Computed values

According to r2SCAN+rVV10 with HSE06 band edges, cubic Cd₄TeSe₃ (No. 215) has a p-type Fermi-level pinning energy relative to the valence band maximum of -0.08 eV and a depth of the n-type pinning level below E_C of -0.79 eV.
According to r2SCAN with HSE06 band edges, orthorhombic SrAg₂SiS₄ (No. 23) has a p-type Fermi-level pinning energy relative to the valence band maximum of -1.13 eV and a depth of the n-type pinning level below E_C of 1.45 eV.
At the r2SCAN with HSE06 band edges level, Sc2Se3 (C2/m) shows a p-type Fermi-level pinning energy relative to the valence band maximum of 0.17 eV and a depth of the n-type pinning level below E_C of -0.62 eV.
At the r2SCAN with HSE06 band edges level, monoclinic AgZnPO₄ (No. 4) (remark: only lower bounds) shows a p-type Fermi-level pinning energy relative to the valence band maximum of 1.00 eV and a depth of the n-type pinning level below E_C of 1.64 eV.
According to r2SCAN with HSE06 band edges, orthorhombic Ge₂ON₂ (No. 36) has a p-type Fermi-level pinning energy relative to the valence band maximum of 1.77 eV and a depth of the n-type pinning level below E_C of 0.05 eV.
According to r2SCAN with HSE06 band edges, HgGa4P4Se (R3m) has a p-type Fermi-level pinning energy relative to the valence band maximum of 0.53 eV and a depth of the n-type pinning level below E_C of 0.64 eV.
At the r2SCAN with HSE06 band edges level, orthorhombic Ir₂S₃ (No. 60) shows a p-type Fermi-level pinning energy relative to the valence band maximum of -1.21 eV and a depth of the n-type pinning level below E_C of 0.16 eV.
At the r2SCAN with HSE06 band edges level, tetragonal CuHg₂GaS₄ (No. 82) shows a p-type Fermi-level pinning energy relative to the valence band maximum of 0.23 eV and a depth of the n-type pinning level below E_C of -0.11 eV.
At the r2SCAN+rVV10 with HSE06 band edges level, monoclinic Cd₃Te₂Se (No. 9) shows a p-type Fermi-level pinning energy relative to the valence band maximum of -0.18 eV and a depth of the n-type pinning level below E_C of -0.52 eV.
At the r2SCAN with HSE06 band edges level, tetragonal HgBeSe₂ (No. 122) shows a p-type Fermi-level pinning energy relative to the valence band maximum of -0.23 eV and a depth of the n-type pinning level below E_C of 0.27 eV.
According to r2SCAN with HSE06 band edges, monoclinic ZnC₂O₄ (No. 14) (remark: only lower bounds) has a p-type Fermi-level pinning energy relative to the valence band maximum of 1.65 eV and a depth of the n-type pinning level below E_C of 1.33 eV.
At the r2SCAN with HSE06 band edges level, cotunnite-type CaF₂ (remark: only lower bounds) shows a p-type Fermi-level pinning energy relative to the valence band maximum of 0.38 eV and a depth of the n-type pinning level below E_C of 1.20 eV.
According to r2SCAN+rVV10 with HSE06 band edges, Rb5LiO2Te (P4/mmm) (remark: only lower bounds) has a p-type Fermi-level pinning energy relative to the valence band maximum of 0.36 eV and a depth of the n-type pinning level below E_C of -0.51 eV.
According to r2SCAN with HSE06 band edges, monoclinic Ho₂Si₄CN₆ (No. 14) has a p-type Fermi-level pinning energy relative to the valence band maximum of 1.63 eV and a depth of the n-type pinning level below E_C of 0.47 eV.
At the r2SCAN with HSE06 band edges level, tetragonal AgZn₂AlSe₄ (No. 121) shows a p-type Fermi-level pinning energy relative to the valence band maximum of 0.46 eV and a depth of the n-type pinning level below E_C of 0.65 eV.
At the r2SCAN with HSE06 band edges level, ilmenite-type ZnTiO₃ (No. 148) shows a p-type Fermi-level pinning energy relative to the valence band maximum of 2.01 eV and a depth of the n-type pinning level below E_C of 0.74 eV.
At the r2SCAN with HSE06 band edges level, rhombohedral NaBa₃TaO₆ (No. 167) shows a p-type Fermi-level pinning energy relative to the valence band maximum of 0.82 eV and a depth of the n-type pinning level below E_C of 0.14 eV.
According to r2SCAN+rVV10 with HSE06 band edges, orthorhombic KNaTe (No. 62) has a p-type Fermi-level pinning energy relative to the valence band maximum of -0.26 eV and a depth of the n-type pinning level below E_C of -0.29 eV.
At the r2SCAN+rVV10 with HSE06 band edges level, cubic Ga₄Sb₃As (No. 215) shows a p-type Fermi-level pinning energy relative to the valence band maximum of -0.93 eV and a depth of the n-type pinning level below E_C of -0.59 eV.
According to r2SCAN with HSE06 band edges, anti-bixbyite Mg₃P₂ has a p-type Fermi-level pinning energy relative to the valence band maximum of 0.79 eV and a depth of the n-type pinning level below E_C of -0.73 eV.
At the r2SCAN with HSE06 band edges level, tetragonal AgCd₂AlO₄ (No. 121) shows a p-type Fermi-level pinning energy relative to the valence band maximum of 1.48 eV and a depth of the n-type pinning level below E_C of -0.59 eV.
According to r2SCAN with HSE06 band edges, wurtzite BeO (remark: only lower bounds) has a p-type Fermi-level pinning energy relative to the valence band maximum of 0.71 eV and a depth of the n-type pinning level below E_C of 2.47 eV.
At the r2SCAN with HSE06 band edges level, double perovskite Ca₂ScSbO₆ shows a p-type Fermi-level pinning energy relative to the valence band maximum of 1.57 eV and a depth of the n-type pinning level below E_C of 1.60 eV.
At the r2SCAN+rVV10 with HSE06 band edges level, trigonal SrCa₂Se₃ (No. 164) shows a p-type Fermi-level pinning energy relative to the valence band maximum of -0.55 eV and a depth of the n-type pinning level below E_C of -1.25 eV.